TaHf₉InO₂₁ (P-1)
functional: HSE06
calculated least direct gap: 2.10 eV

ordered Sr₀.₅Ca₀.₅BeO₂ (I-4)
functional: r2SCAN+rVV10
density: 4.10 g/cm³
energy above competing phases: 194 meV/atom
cohesive energy: 5.82 eV/atom

Cu₄₇PdGe₆ (P1), (1 0 -1) surface plane
functional: r2SCAN
surface energy: 1.40 J/m²

Cr₄Al₂O₉ (P-3c1)
functional: HSE06
largest atomic moment: 2.42 μB
magnetisation: 0.00 T
lead of parallel spins over the best other order: -60 meV per magnetic atom

ordered MgSe₀.₅S₁.₅ (P2₁)
functional: r2SCAN+rVV10
density: 3.15 g/cm³
energy above competing phases: 43 meV/atom
cohesive energy: 3.69 eV/atom

ordered KIn₀.₅Ga₀.₅Te₂ (I-42m)
functional: r2SCAN+rVV10
volume: 32.8 Å³ per atom

vulcanite (CuTe)
functional: vdW-DF-cx
net moment: 0.00 μB per atom

OsC₂O₂I₂ (Pbca)
functional: r2SCAN+rVV10
volume: 23.8 Å³ per atom

Zn₈N₃H₈O₂F₁₁ (P1), (1 0 0) surface plane
functional: r2SCAN
surface energy: 0.36 J/m²

NbZrN₂ (P4/nmm), (2 1 0) surface plane
functional: r2SCAN
work function: 2.70 eV

Ti₄Sb₇Se₁₇ (P1)
functional: r2SCAN+D4
volume: 28.0 Å³ per atom

BeLa₇Ca₁₆Sb₈O₄₈ (P1)
functional: r2SCANh
remark: the magnetic order is undecided
largest atomic moment: 0.69 μB
magnetisation: 0.01 T